DFT results

Y2CdP2Br2 [R3m, no. 160], +1.5% (0001) biaxial strain / DFT-LDA / calculated bandgap energy: 0.28 eV
Na3Cl2I [P-3m1, no. 164] / GGA-PBE / ε_s: 7.4
YAl3Sb4 [Pmm2] / GGA-PBEsol (remark: doubtful: it relaxed to a cell whose proportions differ from the given one's by over 8%) / DOS within ~0.2 eV of E_F: 0.373 states/eV per atom
ZnCdPbO3 [P4mm, no. 99] / DFT-LDA / volume: 14.6 Å³/atom